{"compound": "the reaction Mo(C6H6)* → Mo* + C6H6* on Mo(110) precovered with 10.7 O per nm²", "system": "1.12 nm² cell", "method": "harmonic transition-state theory on rev-vdW-DF2", "remark": "this method missed its lab check on clean surfaces' barriers; the layer has a lower arrangement that the search missed; only an estimate, as no saddle converged", "log10 of the forward rate constant in s⁻¹ at 200 °C": -10.0, "log10 of the forward rate constant in s⁻¹ at 300 °C": -5.9, "log10 of the forward rate constant in s⁻¹ at 400 °C": -3.0}
{"compound": "Si(100)-(2×1), with one H on each dimer atom", "system": "gain peak (mostly the antisymmetric deformation of CH3 bonded to C) in the infrared difference spectrum (after less before, reacting groups only, field normal to the surface, 20 cm-1 line width) of the step Si-H* + Si(nPr)Cl3 → Si-Si(nPr)Cl2* + HCl, 1.2 nm² cell", "method": "r²SCAN+rVV10", "remark": "not checked against measurements; this method's intensities are noisy on Si and Ge, and weak ones by twofold or more; the product may have lower forms", "IR intensity gained per cell (single-line equivalent at equal height) [km/mol]": 4.5}
{"compound": "amorphous InGaZnO4 (cooled at 3 K/ps)", "system": "O vacancy (charge +1; the missing O was bonded to 2 Ga and 1 Zn; nearest metals Ga at 1.8 Å, Zn at 2.0 Å, Ga at 2.6 Å, Ga at 3.0 Å and Zn at 3.5 Å)", "method": "HSE06 on r²SCAN geometries", "remark": "not checked against measurements; a learned potential made the glass; this form is never the stable one in HSE06", "rms EPR linewidth ΔB_rms (whole pattern, In, Ga and H hyperfine structure) [mT]": 109.0, "RMS field spread σB of the whole In, Ga and H EPR hyperfine pattern about its center of gravity (largest single-nucleus contribution excluded) [mT]": 5.5, "spin participation number divided by the number of atoms in the cell (N ≈ 170)": 0.026}
{"compound": "amorphous oxide with a metal composition of In:Ga:Zn = 5:1:3", "system": "O atom (neighbours Zn at 1.89 Å (which has 3 O), In at 2.18 Å (5 O), In at 2.27 Å (5 O), In at 2.27 Å (5 O); 2.61 Å from the defect) at an O vacancy (charge +2; the missing O was bonded to 2 In and 2 Zn; nearest metals Zn at 2.3 Å, In at 2.6 Å, Zn at 2.8 Å, In at 2.8 Å and Ga at 3.1 Å)", "method": "r²SCAN with half a core hole", "remark": "such values missed their lab check; a learned potential made the glass; includes a lasting rearrangement of the glass", "E_onset(with defect) − E_onset(without defect) for the same atom's O K-edge absorption [eV]": 0.01, "E_centroid(with defect) − E_centroid(without defect) for the same atom's O K-edge absorption [eV]": -0.16}
{"compound": "monoclinic ZrO2", "space_group": "P21/c", "system": "interstitial Al", "method": "DD-RSH-CAM", "remark": "a lower state may be missing; this method missed its lab check", "(3+/+) charge transition level above the VBM [eV]": 5.04, "(3+/+) charge transition level below the CBM [eV]": 1.25}
{"compound": "rupture of the Si–N linkage upon H2F3⁻ attack on SiF3–N(SiH3)2 (a molecular model of silicon nitride) in aqueous media", "system": "associative pathway, 3 additional explicit waters, etchant concentration 1 mol/L", "method": "LC-ωPBE-D3(BJ)/SMD//B3LYP-D4", "remark": "this method missed its lab check", "relative Gibbs energy of the pre-reactive complex (25 °C, separated reactants as zero) [kJ/mol]": 35.1, "first transition-state free energy referenced to the reactants at infinite separation (silicon–fluorine bond formation, 25 °C) [kJ/mol]": 36.6, "ΔG(INT1, adduct) at 25 °C relative to separated reactants [kJ/mol]": -12.2, "Gibbs free energy of TS2 (Si–F bond formation with H transfer) relative to the separated reactants at 25 °C [kJ/mol]": 18.1, "ΔG(separated reactants → adduct Int2) at 25 °C [kJ/mol]": -1.0, "ΔG(TS3, 3 H transfers) vs. separated reactants at 25 °C [kJ/mol]": 10.6}
{"compound": "α-quartz SiO2", "space_group": "P3221", "system": "Zr on Si's site next to interstitial O, charge 0, atom: O with 1 O at 1.52 Å and 1 Zr at 2.04 Å, part of the defect", "method": "PBEsol ΔSCF on r²SCAN geometries", "remark": "such values missed their lab check; less sure, as charge may have moved towards the hole", "binding-energy shift of the O 1s photoemission peak from its position in the defect-free material [eV]": 0.23}
{"compound": "clean (0001) surface of ruthenium", "system": "O atom (in MoO2; bonded to Mo, and to Ru of the surface) of the adsorbed product of the step MoO2Cl* → MoO2* + Cl* (earlier: MoO2Cl2 dissociates at its bond to Cl), at a coverage of 0.99/nm²", "method": "r²SCAN on r²SCAN+rVV10 geometries", "remark": "the product may have lower forms", "Bader atomic charge q(O) in the electronic ground state [e]": -0.93, "final-state partial charge on O from Bader analysis, including the charge of the core hole [e]": -0.67, "ΔN_Bader of the adsorbate (core-hole state minus ground state, overestimates charge transfer)": 0.85}
{"compound": "stack of α-In2Se3-type Ga2Se3 (fourfold side down), α-In2Se3-type Ga2Se3 (fourfold side up) and α-In2Se3-type Ga2Se3 (fourfold side down) (bottom to top) in AbBcA BcAaB AbBcA stacking", "system": "stacking order: bottom → top, anions: uppercase", "method": "optB86b-vdW", "remark": "not checked against measurements", "distance between neighboring atomic planes at the interface of layers 1 and 2 from the bottom [angstrom]": 3.035, "distance between neighboring atomic planes at the interface of layers 2 and 3 from the bottom [angstrom]": 3.248}
{"compound": "H-terminated Si0.5Ge0.5(100)-(2×1) (one H per dimer atom)", "system": "reaction Si-H* + SiMe3(NMe2) → Si-SiMe3* + HNMe2 (SiMe3(NMe2) = (dimethylamino)trimethylsilane), in-plane cell area 1.22 nm²", "method": "ωB97M-V//r²SCAN+rVV10", "remark": "not checked against measurements; one random arrangement of the alloy", "E(adsorbed products) − E(separated reactants) [eV]": -0.25, "reaction energy to the fully separated products, referenced to the separated reactants [eV]": 0.10, "byproduct desorption energy, E_des [eV]": 0.35}
{"compound": "amorphous Si3N4, surface groups: 4.3 NH2/nm² + 4.3 NH/nm²", "system": "reaction AlH3(NMe3) → AlH3* + NMe3 (AlH3(NMe3) = trihydrido(trimethylamine)aluminium), in-plane cell area 1.16 nm²", "method": "HSE06-D3(BJ)//r²SCAN+rVV10", "remark": "not checked against measurements; its edge-sharing tetrahedra may be unusually reactive; one patch of a glass that a learned potential made; the slab has a lower form", "E(adsorbed products) − E(separated reactants) [eV]": -1.04, "reaction energy to the fully separated products, referenced to the separated reactants [eV]": -0.47, "byproduct desorption energy, E_des [eV]": 0.58}
{"compound": "gas-phase reaction Si(CH3)3(N(CH3)2) + Si(OH)(OSiH3)3 → Si(CH3)3(OSi(OSiH3)3) + HN(CH3)2", "system": "second reactant: a molecular model of a lone silanol; surface modeled: silica", "method": "ωB97X-D3(BJ)", "new Si–O bond length in the first product [angstrom]": 1.66, "Mayer bond order (MBO) of the newly formed Si–O bond in the first product": 1.03, "Hirshfeld charge q(Si) at the first product's reaction site [e]": 0.46, "r_H–N (new bond in product 2) [angstrom]": 1.01, "Mayer bond order of the new H-N bond in the second product": 0.98}